{"formula": "ScPdCu", "sg": "Cmcm", "xc": "BLYP", "remark": "doubtful: it includes the strain energy of another functional's geometry", "E_form [eV atom⁻¹]": -0.64}
{"formula": "Cd3GeN", "sg": "Pm-3m", "xc": "r2SCAN+SOC", "E_form [eV atom⁻¹]": 0.50}
{"formula": "Y4RuCu3", "sg": "P4/mmm", "xc": "PBEsol", "E_form [eV atom⁻¹]": -0.25}
{"formula": "TaV3CN", "sg": "Cm", "xc": "PET-OMat-S (machine-learned potential)", "remark": "doubtful: the cells may differ in a second way, such as a distortion that only some of them made, so their differences needn't come from the stated change", "E_form [eV atom⁻¹]": -0.72}
{"formula": "RbKSe", "sg": "F-43m", "xc": "LDA", "E_form [eV atom⁻¹]": -1.11}
{"formula": "Li2PbGeS4", "sg": "I-42m", "xc": "PET-OMat-S (machine-learned potential)", "E_form [eV atom⁻¹]": -0.83}
{"formula": "SnGeTe2", "sg": "Cm", "xc": "SevenNet-0 (machine-learned potential)", "E_form [eV atom⁻¹]": -0.21}
{"formula": "YSc5AlN7", "sg": "R3m", "xc": "r2SCAN+D3(BJ)", "E_form [eV atom⁻¹]": -2.06}
{"formula": "ScZrAl", "sg": "P4/nmm", "xc": "PBEsol", "E_form [eV atom⁻¹]": -0.31}
{"formula": "NiBiIn4", "sg": "P4/mmm", "xc": "LDA", "E_form [eV atom⁻¹]": 0.01}
{"formula": "CsInSe2", "sg": "I-4m2", "xc": "r²SCAN", "E_form [eV atom⁻¹]": -1.10}
{"formula": "NiAuTe", "sg": "P4/nmm", "xc": "MACE-MPA-0 (machine-learned potential)", "E_form [eV atom⁻¹]": -0.03}